Simulation summary

crystal & system & method & remark & result \\
\hline
layer of adsorbed CH₃CH(CH₃)O on Si-terminated C49 TiSi₂(021) (lattice parameters a < c < b) & periodic surface cell of 1.36 square nanometres & RPBE//rev-vdW-DF2 & not checked against measurements; a forced packing, past saturation; may be far too high, as forms that rebuild the surface were set aside & mean formation energy per adsorbate at 7.4 per nm², referenced to CH₄(g), H₂O(g) and H₂(g) 3.83 eV \\
adsorbed layer of atomic carbon on MoSi₂(110) (tetragonal phase, Mo/Si-terminated) & periodic surface cell of 1.25 square nanometres & rev-vdW-DF2 & not checked against measurements; the surface itself rearranges; may be far too high, as forms that rebuild the surface were set aside & E_form per adsorbate (mean, 8.8 nm⁻², reference states CH₄(g), H₂(g)) 2.26 eV \\
CH₂CHCH₂* on Mo(321) & periodic surface cell of 1.11 square nanometres & optB88-vdW//rev-vdW-DF2 & a forced packing, past saturation & E_form per adsorbate (mean, 8.1 nm⁻², reference states CH₄(g), H₂(g)) 2.88 eV \\